Calculated properties

Ba6 Ni5 O15 (R32); r2SCAN+U (remark: the magnetic order is undecided); largest atomic magnetic moment: 1.69 Bohr magnetons; magnetic polarization J: 0.06 T; energy gain of the FM state over the most stable alternative spin configuration: 0.0 meV per magnetic atom
Ag1 Cr1 Ir2 (Pmma); r2SCAN; mass density: 15.52 g/cm3; ΔE vs. competing phases: 42 meV/atom; cohesive energy: 5.30 eV per atom; total DOS at the Fermi energy: 0.67 per eV per atom